DFT results

compound; space group; theory; result
Au2Al; Pnma; r²SCAN; "volume-specific absorption cross-section σ_abs/V of a small sphere in H₂O (400–700 nm) 13 μm²/μm³; volume-specific absorption cross-section σ_abs/V of a small sphere in H₂O (700–1350 nm) 3.6 μm²/μm³"
Ba2CeZnS5; Cmc21; r²SCAN+rVV10; "electron DOS effective mass 31 m₀; Nc at 300 K 4.2e+21 cm⁻³; CB1–CB2 separation 0.00 eV; hole eff. mass 1.4 m₀; m*_DOS,h 1.8 m₀; valence band effective density of states Nv at 300 K 6.1e+19 cm⁻³"
Ti2CoPt; P4/mmm; r²SCAN; "titanium 3d occupation number per atom 2.9; EF-referenced center of mass of the occupied Ti 3d partial DOS -2.31 eV; cobalt 3d occupation number per atom 7.8; EF-referenced center of mass of the occupied Co 3d partial DOS -2.70 eV; platinum 5d occupation number per atom 8.9; EF-referenced center of mass of the occupied Pt 5d partial DOS -4.26 eV"
Ag5PdF8; I-4; r²SCAN; "Pd–F nearest-neighbor distance 1.99 Å; Ag–F nearest-neighbor distance 2.20 Å"
PdPt14Zn; Amm2; r²SCAN; DOS(EF) 1.54 per eV per atom
Na3MoH8; I-42m; r²SCAN shifted to the HSE06 gap; "ordinary index no at 589 nm (E ⊥ c) 1.88; index of refraction for c-polarized light (589 nm) 1.87"
Nb4AlGeC2; P-6m2; r²SCAN; "λ at the reflectance dip 560 nm; reflectivity at the bottom of the spectral dip 44 %"
(NH3)2·H2O; P21/c; r²SCAN+rVV10; "H–O nearest-neighbor distance 1.00 Å; N–H nearest-neighbor distance 1.02 Å"